Computed values

rev-vdW-DF2 predicts that a cluster of 2 Sn atoms on a MoS₂ monolayer (lowest-lying isomer found, unreacted with the support) (remark: the same calculation in r2SCAN+rVV10 missed its lab check; the program warned about an electronic state) has a binding energy per atom against free atoms (positive if bound) of 2.04 eV.

a mean-field microkinetic model on rev-vdW-DF2 (worse than guessing on published processes) predicts that thermal ALD of Rh on Rh(111) from [RhCl(PF3)2]2, then AlH3(N(CH3)3) (doses: 10 Pa for 2 s then 100 Pa for 10 s, with 5 s purges) (remark: this model missed its lab check; saturation is unsure, as dense layers rebuild the surface; the cycles deposit an excess of the co-reactant's metal, off the film's composition, with solid RhAl favoured; the co-reactant alone keeps depositing its own metal; the outcome rests on a by-product's vapour pressure, which is very unsure) has a net Rh growth per cycle (200 °C) of 10 atoms/nm².

a collision-limit estimate on ωB97M-V//PBE0-D3(BJ) predicts that the gas-phase reaction TaBr4 → TaBr3 + Br (remark: not checked against measurements; a ground state's spin is unsure) has a log10 of an upper bound on the high-pressure rate constant in s⁻¹ (200 °C) of -21.7, a log10 of an upper bound on the high-pressure rate constant in s⁻¹ (300 °C) of -14.9 and a log10 of an upper bound on the high-pressure rate constant in s⁻¹ (400 °C) of -10.1.

ωB97X-D3(BJ) predicts that gaseous TiCp(OMe)2⁻ (singlet, anion of: (cyclopentadienyl)dimethoxotitanium) (remark: a ground state's spin is unsure; more diffuse functions might bind the anion more; the ion is at best metastable) has a Hirshfeld charge on the Ti atom of 0.18 e, a Hirshfeld charge on the cyclopentadienyl ligand of -0.43 e, a least positive Hirshfeld charge on one methoxo ligand of -0.38 e and a most positive Hirshfeld charge on one methoxo ligand of -0.37 e.

HISS gives O vacancy with added F near the amorphous SiO₂/amorphous InGaZnO₄ interface (in the amorphous InGaZnO₄, 0.7 Å away from interface 2) (remark: one site in one model; shallow levels aren't counted) a stable charge across the gap of amorphous InGaZnO4 of 1 e.

r²SCAN ΔSCF on r²SCAN+rVV10 geometries predicts that a C atom (bonded to 3 H and Si; one of 2 alike) of intact adsorbed SiMe2(NMe2)2 on O-precovered Ru(0001) (0.25 ML, hcp sites, 2×2) (surface concentration Γ = 0.99 nm⁻²) (remark: its lab check passed, but had no case like this; the hole is probably overscreened in this small cell; a charge-transfer final state, so the main line may lie higher) has a core-level C 1s binding energy (from the Fermi level, calibrated to one measured line) of 284.97 eV.

rev-vdW-DF2 predicts that the HfCl₄ adsorption complex on clean Cu(100) (molecularly adsorbed at 0.99 per nm²) (remark: the same calculation in r2SCAN+rVV10 missed its lab check) has an adsorption energy (negative if bound) of -1.14 eV.

r²SCAN+rVV10 gives the reaction SiMe2(nBu)(NMe2) → SiMe2(nBu)* + NMe2* (SiMe2(nBu)(NMe2) = butyl(dimethylamino)dimethylsilane) on clean W(110) (1.13 nm² of surface per supercell) (remark: crowded by its periodic images) a Bader charge of the reacting W atom at the transition state of -0.01 e, a Bader charge of the reacting Si atom at the transition state of 2.15 e and a Bader charge of the reacting N atom at the transition state of -1.28 e.

transition-state theory on rev-vdW-DF2//r²SCAN+rVV10 gives the reaction Mo(NtBu)2(NMe2)2 → Mo(NtBu)2(NMe2)* + NMe2* (Mo(NtBu)2(NMe2)2 = bis(tert-butylimido)bis(dimethylamido)molybdenum) at a full inhibitor layer of bis(dimethylamino)dimethylsilane (bound by SiMe2(NMe2)2 → SiC4H12N* + C2H6N*; 1.1 per nm²) on bare TiN(100) surface (lateral cell area 1.78 nm², under 10 Pa of gas) (remark: not checked against measurements; a product has no bond to the surface, and might desorb; the product can fall back, so it assumes a further step that takes 1 s; with estimated vibrations) a log10 of the net rate per site in s⁻¹, ignoring competing reactions (150 °C) of -21.4, a log10 of the net rate per site in s⁻¹, ignoring competing reactions (250 °C) of -21.0 and a log10 of the net rate per site in s⁻¹, ignoring competing reactions (350 °C) of -20.7.

r²SCAN predicts that vacancy-mediated cobalt diffusion in TaSi₂ (space group P6₂22) (replacing silicon, with a silicon-site vacancy as its partner) has a Bader charge of Co (at the transition state) of -0.03 e, a magnetic moment of Co (at the transition state) of 1.70 μB, a relaxation volume (at the transition state) of -0.8 Å³, a shortest Co-Si distance (at the transition state) of 2.52 Å and a shortest Co-Ta distance (at the transition state) of 2.52 Å.

HSE06 on r²SCAN+rVV10 geometries gives N on the O site at the 180° ferroelectric domain wall on the (100) plane in tetragonal PbTiO₃ (a, b lattice-matched to SrTiO₃, defect charge -1 e, position (0.5, 0, 0.5) in fractions of the non-polar parent unit cell, 1 defect/65 Å² of domain wall, wall constrained to stay flat while moving) (remark: not checked against measurements; may not be converged with the cell's length) a barrier for the same area of wall without the defect of 0.402 eV.

PBE0-D3(BJ)//ωB97X-D3(BJ) predicts that the gas-phase reaction e + TeF → Te⁺ + F + 2e (remark: not checked against measurements) has a thermochemical threshold energy at 0 K of 12.42 eV.

r²SCAN on HSE06 geometries gives N on Ga's site in wurtzite GaN (space group P63mc) (charge +3, spin 1/2, about Cs symmetry, nucleus: Ga with 4 N at 1.92 to 1.95 Å, 1.92 Å from the atom with the most spin, mean of 2 alike) a quadrupole coupling eQVzz/h of ⁶⁹Ga of -9.92 MHz and a net spin on the atom (in its Voronoi cell) of -0.006 electrons.

scalar-relativistic r²SCAN predicts that a two-atom system of uncharged Sr and Ru in free space (unrestricted formalism, lowest electronic state obtained) has an expectation value of S² (1.4 Å apart) of 0.00, an expectation value of S² (1.5 Å apart) of 0.00, an expectation value of S² (1.6 Å apart) of 0.00, an expectation value of S² (1.8 Å apart) of 0.00, an expectation value of S² (2 Å apart) of 2.02 and an expectation value of S² (2.2 Å apart) of 2.05.

r²SCAN+rVV10 gives a substrate-free HfO₂ film 16 cation layers thick, cut parallel to the (110) plane of the monoclinic P21/c crystal (clean surface) (remark: not checked against measurements; the k-mesh can miss a band edge) an electron affinity (from the bulk band edge, mean of both faces) of 1.65 eV.

LC-ωPBE-D3(BJ)/SMD//B3LYP-D4 predicts that HF₂⁻-mediated Si–Ge bond scission in the SiGe model cluster Si(GeH₃)₂(OH)-GeH₃ in water (explicit solvation by 3 further H2O, 1 mol dm⁻³ etchant, by an associative mechanism) (remark: this method missed its lab check; a structure keeps a stray imaginary mode) has a Gibbs energy of the second intermediate relative to the separated reactants (with the bond broken and a new group on the center, 25 °C) of 59.3 kJ/mol.

r²SCAN+rVV10 predicts that the reaction Cl* → Cl(g) (desorption of a radical) at a surface Al atom on (2×2) N-adatom reconstruction of AlN(0001) (otherwise H-covered) (slab model with a 1.00 nm² lateral cell) (remark: not checked against measurements) has a desorption energy of 5.66 eV.

r²SCAN gives an O atom (bonded to 2 In, 1 Ga and 1 Zn at 1.87 to 2.30 Å) in amorphous indium gallium zinc oxide with an atomic ratio of In:Ga:Zn = 5:1:6 (quenched sample no. 4, free of defects) (remark: such values missed their lab check; a learned potential made the glass) a quadrupole coupling C_Q of ¹⁷O of -2.66 MHz and a field-gradient asymmetry η of 0.79.

scalar-relativistic MP2 predicts that a two-atom system of uncharged Mg and Sb in free space (unrestricted formalism, lowest electronic state obtained) (remark: less sure, as one determinant describes the pair poorly; unlike r2SCAN's) has a net number of unpaired spins (2.4 Å apart) of 3.

HSE06 on r²SCAN geometries predicts that an O atom (of a hydroxyl; neighbours Zn at 1.95 Å (which has 4 O), Zn at 1.99 Å (4 O), Zn at 2.04 Å (4 O); H at 1.030 Å; 1.03 Å from the defect) at interstitial H (charge +1; as a hydroxyl; nearest metals Zn at 2.4 Å, Zn at 2.6 Å, Zn at 2.6 Å, Zn at 2.6 Å and Zn at 2.7 Å) in In-Zn-O in the amorphous phase (In:Zn at. ratio 1:2) (remark: such values missed their lab check; a learned potential made the glass; the structure isn't a minimum in HSE06) has a quadrupole coupling C_Q of ¹⁷O of -3.03 MHz and a field-gradient asymmetry η of 0.33.

RPBE on r²SCAN geometries predicts that Cu on Al's site at the superlattice intrinsic stacking fault on (111) in Al₃Sc (space group Pm3̄m) (displacement vector 1/3[1̄1̄2]) (remark: not checked against measurements) has a segregation energy (on the site nearest the fault plane, negative if bound) of -0.122 eV.

scalar-relativistic r²SCAN gives an isolated pair of neutral S and K atoms (lowest electronic state found, spin-unrestricted) an expectation value of S² (0.15 Å apart) of 3.75, an expectation value of S² (0.2 Å apart) of 3.75, an expectation value of S² (0.25 Å apart) of 3.75, an expectation value of S² (0.3 Å apart) of 3.75, an expectation value of S² (0.35 Å apart) of 0.75 and an expectation value of S² (0.4 Å apart) of 0.75.

PBEsol (partly with r²SCAN force constants) + T-matrix and Boltzmann transport predicts that Sc(Si) in 4H-SiC (space group P6₃mc) (4H structure, k site of the Si sublattice, defect charge -1, 1e20 defects per cm³, phonon-carrier scattering excluded) (remark: the same calculation in r2SCAN missed its lab check on dopants that give free carriers; the defect's scattering is probably a little low; from a small supercell, whose images affect the defect strongly) has a lattice thermal conductivity at 300 K (perpendicular to c) of 211 W/(m K) and a lattice thermal conductivity at 300 K (along c) of 180 W/(m K).

r²SCAN gives indium-doped germanium (Fd-3m) with a substitutional dopant concentration of 8.1×10²⁰ cm⁻³ (1.85 at.%) (non-SOC calculation, ordered array of neutral impurities, host at its undoped r2SCAN lattice constants, conduction band edge defined at L) (remark: the same calculation in HSE06 missed its lab check) a rise of the absorption edge (undoped host with as many holes in rigid bands) of 0.677 eV, an optical effective mass (undoped host with as many holes in rigid bands) of 0.293 m_e and a unscreened plasma energy (undoped host with as many holes in rigid bands) of 1.95 eV.